Computed values

Task: estimate the vdW-DF-cx result for the Br2IK(11-20) surface [R-3m] (slab thickness = 7.9 Å).
Answer: calculated energy band gap 1.87 eV

Q: What does DFT-PBEsol give for a neutral oxygen monovacancy (V(O)) (site 1 of 4) in Hf2N2O3Ti [Amm2] (vs. pure elements, 48 atoms/cell) (remark: doubtful)?
A: The formation energy E_f is 6.26 eV.